We ran rev-vdW-DF2 on CH3C(C)CH2 adsorbed on the Mo(110) surface and found that its minimum bond length from adsorbed-species carbon to surface molybdenum is 2.08 Å, its minimum bond length from adsorbed-species hydrogen to surface molybdenum is 2.05 Å, its longest carbon-carbon bond length in the adsorbate is 1.50 Å and its maximum C–H bond distance in the adsorbate is 1.15 Å.